Computed values

W(110), with half a layer of O in threefold hollows (2×1), reaction Hf(NEtMe)4 → C12H31HfN4* + H* (by C-H scission, on the surface's metal atoms; Hf(NEtMe)4 = tetrakis(ethylmethylamido)hafnium), 1.13 nm² cell, gas at 10 Pa; transition-state theory on optB88-vdW//r2SCAN+rVV10 (remark: r2SCAN+rVV10 missed its lab check on sticking probabilities; crowded by its periodic images; with estimated vibrations); Arrhenius activation energy for reaction from the adsorbed state (250 °C): 0.34 eV; log10 of the first-order rate constant for reaction of the adsorbed species, in s⁻¹, at 250 °C: 9.5; log10 of the reverse rate constant in s⁻¹ at 250 °C: 4.5; log10 of the reaction probability at 250 °C: 0.0